First-principles data

When B on Al's site next to interstitial N in wurtzite AlN in P63mc (charge -1, atom: N with 1 B at 1.47 Å, 1 N at 1.49 Å and 3 Al at 1.97 to 2.16 Å, part of the defect) is calculated with r2SCAN ΔSCF (remark: such values missed their lab check), the N 1s BE shift vs. pristine crystal is -0.19 eV, the N 1s initial-state CLS vs. defect-free bulk is -0.29 eV and the final-state relaxation contribution to the N 1s BE shift from the perfect-lattice value is 0.10 eV.

When the reaction HfCp2Cl2 → Hf(C5H5)2Cl* + Cl* (HfCp2Cl2 = dichlorobis(cyclopentadienyl)hafnium) at a full inhibitor layer of acetylacetone (enol) (bound by Hacac → C5H7O2* + ½ H2; 2.7 per nm²) on clean W(110) (1.48 nm² of surface per supercell) is calculated with optB88-vdW//r2SCAN+rVV10 (remark: not checked against measurements; other bonds change too; the inhibitors move aside, over an unknown barrier), the transition-state energy relative to the separated reactants is -0.08 eV and the activation energy from the adsorbed state is 0.58 eV.

We ran transition-state theory on ωB97M-V//r2SCAN+rVV10 on the reaction Mo(CO)6 → Mo(CO)5* + CO at a full inhibitor layer of acetylacetone (enol) (bound by Hacac + NH2* → C5H7O2* + NH3; 3.4 per nm²), less one molecule per cell, on amorphous Si3N4 with 4.3 NH2 and 4.3 NH per nm² (1.16 nm² cell, gas at 10 Pa) (remark: not checked against measurements; from a constrained structure, not a true saddle; its edge-sharing tetrahedra may be unusually reactive; one patch of a glass that a learned potential made; the slab has a lower form; with estimated vibrations) and found that its log10 k_fwd (k_fwd in s⁻¹, adsorbed reactant) at 250 °C is -5.8.

We ran r2SCAN-D4//ωB97X-D3(BJ) on the gas-phase dissociative electron attachment e⁻ + PH2(NEtMe) → PH2 + NEtMe⁻ (remark: not checked against measurements) and found that its thermodynamic threshold energy at 0 K is 1.94 eV.

When the band of the Hf-O stretch of OH bonded to Hf (one mode per cell) at the reacting site before the step (O)2HfCl2* + H2O → (O)2HfCl(OH)* + HCl (earlier: HfCl4 binds at O-H and loses Cl as HCl, then the grafted group loses Cl as HCl to another O-H) on (-111) facet of monoclinic HfO2 hydroxylated to 2.3 terminal and 2.3 bridging OH sites per nm² (computational cell 1.3 nm² in area) is calculated with GGA-PBEsol (remark: not checked against measurements; rough, from few k-points), the sum of the two in-plane components of the infrared intensity per cell is 8.4 km/mol.

When the gas-phase reaction Te(iPr)2 + NH3 → Te(iPr)(NH2) + C3H8 is calculated with ωB97M(2)//PBE0-D3(BJ) (remark: not checked against measurements), the 298 K reaction enthalpy is 23.0 kJ/mol.

When TaCl5 adsorbed on bare C54-TiSi2(001) (coverage 0.64 per nm², intact) is calculated with r2SCAN+rVV10 (remark: the thin slab distorts; the surface is metastable, as it has a lower form; at best metastable, as a reacted form is lower in r2SCAN+rVV10), the adsorption-induced deformation energy of the surface is 0.52 eV, the E(adsorbate in adsorbed geometry) − E(relaxed free adsorbate) is 3.66 eV, the E_int between the deformed adsorbate and surface is -9.28 eV, the nonlocal correlation contribution to the adsorption energy (dispersion) is -0.70 eV, the change in zero-point vibrational energy on adsorption is 0.01 eV and the top harmonic vibrational wavenumber of the adsorbate is 350 1/cm.

When an O atom (neighbours Ga at 1.85 Å (which has 4 O), Ga at 1.87 Å (4 O), Zn at 2.00 Å (3 O), Zn at 2.43 Å (4 O); 3.48 Å from the defect) at an O vacancy (charge 0; the missing O was bonded to 2 Ga and 1 Zn; nearest metals Ga at 1.4 Å, Zn at 1.8 Å, Ga at 2.1 Å, Ga at 3.3 Å and Zn at 3.3 Å) in amorphous gallium zinc oxide with an atomic Ga:Zn ratio of 1:1 is calculated with r²SCAN (remark: not checked against measurements; a learned potential made the glass; with the core hole its sign may differ), the initial-state O 1s core-level binding energy shift relative to the O average in the defect-free film is 0.23 eV and the initial-state ΔBE(O 1s) vs. the same atom without the defect is -0.58 eV.

When a C atom (in C3H9Si; bonded to 3 H and Si; one of 3 alike) of the adsorbed product of the step O-H* + SiMe3(NMe2) → O-SiMe3* + HNMe2 on GaAs(110), with one OH on each top Ga and one H on each top As (coverage 0.74 per nm²) is calculated with PBEsol ΔSCF on r2SCAN+rVV10 geometries (remark: not checked against measurements; the surface is metastable, as it has a lower form; the product may have lower forms), the C 1s core-level shift (CLS) from the C site with 3 H and one Si as nearest neighbors in an isolated DMATMS molecule is -1.15 eV.

When a single Ru adatom on Ru(0001) under 1.5% of biaxial tension is calculated with RPBE (remark: the same calculation in r2SCAN+rVV10 missed its lab check on metal adatoms), the energy of adsorption from the free atom (negative for stable adsorption) is -4.925 eV.

When a gain peak (mostly the antisymmetric C-H stretch of CH3 bonded to N; the higher in wavenumber of 2 such) in the infrared difference spectrum (after less before, reacting groups only, field normal to the surface, 20 cm-1 line width) of the step SiMe3(NMe2) → SiMe3* + NMe2* on p(2×2) buckled-dimer reconstruction of clean Si(100) (computational cell 1.2 nm² in area) is calculated with r2SCAN+rVV10 (remark: not checked against measurements; this method's intensities are noisy on Si and Ge, and weak ones by twofold or more; the product may have lower forms), the IR band strength gained per cell, quoted for a single line with the same peak height is 20 km/mol.

When the decomposition CH3CH2CH2* → CH3CH2CH* + H* over Ni-terminated δ-Ni2Si(100), indexed with b < a < c is calculated with r2SCAN+rVV10//rev-vdW-DF2 (remark: the same calculation in rev-vdW-DF2 missed its lab check), the intrinsic activation energy of the surface step, from the adsorbed reactant is 0.66 eV.

We ran r2SCAN+rVV10 on a 6-atom Cu cluster on α-cristobalite SiO2(101) with 2.4 OSiMe3 and 2.4 OH per nm² (lowest heaped or upright form) (remark: may include a change of the surface itself; an atom lies within the surface) and found that its shortest Cu-Cu distance in the cluster is 2.27 angstrom, its shortest distance to a surface H atom is 1.87 angstrom, its Bader net charge on the supported cluster (positive = electron-deficient) is 0.14 e, its Σm_Hirshfeld over the cluster atoms (spin only) is 0.0 μB and its adhesion energy relative to the free cluster frozen in its supported geometry (positive = bound) is 2.22 eV.

We ran LAK on r2SCAN geometries on an In atom (bonded to 5 O; 2.49 Å from the defect) at interstitial H (charge +1; as a hydroxyl; nearest metals In at 2.5 Å, Zn at 2.5 Å, In at 2.7 Å, In at 2.7 Å and Zn at 2.7 Å) in amorphous In-Ga-Zn oxide (In:Ga:Zn = 1:1:2) (remark: such values missed their lab check, which had only other elements; a learned potential made the glass) and found that its ¹¹⁵In quadrupolar coupling constant C_Q is 204 MHz.

We ran B3LYP-D4/C-PCM with no outer waters on [Hf(C6H5O7)(OH)(H2O)3] dissolved in water (distorted capped trigonal prismatic, singlet, ligand bound by 1 alcohol O and 2 carboxyl O, protonated at carboxyl O; ligand, in any protonation state: citrate) and found that its bond length from Hf to the ligand's alcohol O is 2.078 Å, its d_min(Hf–O_carboxyl) is 2.114 angstrom, its longest Hf–O(carboxyl) bond length is 2.215 angstrom, its Hf–O(hydroxo) bond length is 2.030 angstrom and its distance between hafnium and the coordinated water oxygen is 2.262 angstrom.

When the etch step (*Si)2(*SiH)GeH + HF(g) → (*Si)(*SiH)GeHF + *SiH (HF breaking the Ge-Si back bond) on Si0.5Ge0.5(100)-(2×1), with one H on each dimer atom (at a site where one Ge atom starts bonded to H at 1.54, Si at 2.40, Si at 2.41, Si at 2.44 Å, 1.22 nm² cell) is calculated with transition-state theory on ωB97M-V//r2SCAN+rVV10 (remark: r2SCAN+rVV10 missed its lab check on barriers; a lower path may exist; one random arrangement of the alloy), the log10 of the rate per empty site in s⁻¹ for gas-phase reactant at 1 Torr crossing the barrier at 25 °C is -27.0, the log10 of the rate per empty site in s⁻¹ for gas-phase reactant at 1 Torr crossing the barrier at 250 °C is -14.0, the log10 of the rate per empty site in s⁻¹ for gas-phase reactant at 1 Torr crossing the barrier at 600 °C is -7.0, the log10 k_ads→TS (s⁻¹) at 25 °C, adsorbed state as reactant is -21.1 and the log10 k_ads→TS (s⁻¹) at 250 °C, adsorbed state as reactant is -6.9.